HISS run on strontium magnesium fluoride (I4₁/a) (remark: doubtful) finished: hole mass (harmonic mean over directions) = 3.521 m_e
DFT-PBEsol run on Cs₂PdF₃Cl (Amm2) finished: theoretical band gap = 1.87 eV
rVV10 run on PtNO₂F₆ (Cmmm) finished: energy of formation = -1.07 eV/atom
MACE-MPA-0 (machine-learned potential) run on Rh3PtAl4 (Pmmm), at 6 GPa finished: volume = 13.4 Å³/atom